Calculated properties

formula & space group & experimental value & functional & remark & ΔH$_f$ [eV atom⁻¹] \\
\hline
Y2PtTe & R-3m & - & GAM & - & -0.76 \\
Ti$_2$Au & I4/mmm, #139 & - & rVV10 & - & -0.33 \\
CsKBaMnBr6 & P3m1 & - & r2SCAN meta-GGA & - & -2.00 \\
Ni$_4$CuAgAl$_2$ & Cmmm, #65 & - & LAK & doubtful: it includes the strain energy of another functional's geometry & -0.15 \\
MgHg$_2$Te$_3$ & Cmc2$_1$, #36 & - & r2SCAN meta-GGA & - & -0.47 \\
Ga4SiGe3Te4 & Cm & - & r²SCAN+rVV10 & - & -0.27 \\
Be$_2$Nb & P6/mmm, #191 & Be2Nb (Fd-3m): formation enthalpy = -61.09 kJ/mol (298.15 K) & r2SCAN meta-GGA & - & -0.21 \\
ScNb$_2$Mn$_3$ & P4/mmm, #123 & - & GGA-PBEsol & - & -0.07 \\
CsRbLi$_2$S$_2$ & P4mm, #99 & - & vdW-DF2 & - & -1.42 \\
Al$_3$GaTe$_2$SeS & Cm, #8 & - & r²SCAN+D3(BJ) & - & -0.63 \\
MgMn3SeSTe2 & #6 & - & GGA-PBEsol & not the ground state & -0.29 \\
FeGaSn & F-43m, #216 & - & r²SCAN-L & not the ground state; doubtful & 0.22 \\
ordered In$_{0.25}$Al$_{0.75}$P & I-42m, #121 & - & HSE06 hybrid DFT & doubtful: it includes the strain energy of another functional's geometry & -0.62 \\
K$_2$NaLiZn$_2$Se$_4$ & C222, #21 & - & WC & - & -1.03 \\
CaCu2Se2 & P-3m1 & - & DFT-LDA & - & -0.87 \\
RuIr$_3$ & Pm-3m, #221 & - & vdW-DF3-opt2 & - & -0.03 \\